First-principles data

We ran HSE06 on an Y atom occupying a Hf lattice site neighboring a Sc atom occupying a Hf lattice site (YHf–ScHf) in monoclinic HfO2 (charge -1, spin 1/2, about C1 symmetry, nucleus: Hf with 7 O at 2.02 to 2.21 Å, 2.17 Å from the atom with the most spin) (remark: this charge is never the stable one; the isotropic part lacks core polarization) and found that its ¹⁷⁷Hf HFC principal value Aii (lowest in magnitude) is -16.4 MHz, its ¹⁷⁷Hf principal hyperfine coupling constant (middle by magnitude) is -17.2 MHz and its largest-magnitude principal value of the ¹⁷⁷Hf hyperfine tensor is -19.1 MHz.
We ran HSE06 on a W atom occupying a Hf lattice site neighboring a F atom occupying an O lattice site (WHf–FO) in ordered Hf0.5Zr0.5O2 in Pc, monoclinic (polar orthorhombic phase, Hf and Zr in alternate (001) planes, charge 0, spin 3/2, on the O site with 2 Hf and 1 Zr at a mean 2.11 Å, about C1 symmetry, nucleus: Hf with 7 O at 2.04 to 2.23 Å, 3.33 Å from the atom with the most spin) (remark: hardly checked against measurements for such a metal; the isotropic part lacks core polarization) and found that its ¹⁷⁷Hf HFC principal value Aii (lowest in magnitude) is 4.91 MHz, its ¹⁷⁷Hf principal hyperfine coupling constant (middle by magnitude) is 5.21 MHz and its largest-magnitude principal value of the ¹⁷⁷Hf hyperfine tensor is 5.74 MHz.
We ran HSE06 on an O vacancy neighboring a Hf atom occupying an Al lattice site (VO–HfAl) in alpha-Al2O3 (charge -1, spin 1, about C1 symmetry, nucleus: Hf with 5 O at 2.09 to 2.40 Å, part of the defect and with the most spin) (remark: hardly checked against measurements for such a metal; the ground state is unsure; the orbital term is left out, and may be large; the isotropic part lacks core polarization) and found that its ¹⁷⁷Hf HFC principal value Aii (lowest in magnitude) is 10.2 MHz, its ¹⁷⁷Hf principal hyperfine coupling constant (middle by magnitude) is 12.8 MHz and its largest-magnitude principal value of the ¹⁷⁷Hf hyperfine tensor is 15.7 MHz.
We ran HSE06 on an O vacancy neighboring a La atom occupying a Hf lattice site (VO–LaHf) in HfO4Si in I41/amd, tetragonal (charge 0, spin 1/2, about Cs symmetry, nucleus: Hf with 8 O at 2.09 to 2.27 Å, 3.62 Å from the atom with the most spin) (remark: this charge is never the stable one; the isotropic part lacks core polarization) and found that its ¹⁷⁷Hf HFC principal value Aii (lowest in magnitude) is 22.7 MHz, its ¹⁷⁷Hf principal hyperfine coupling constant (middle by magnitude) is 22.7 MHz and its largest-magnitude principal value of the ¹⁷⁷Hf hyperfine tensor is 29.0 MHz.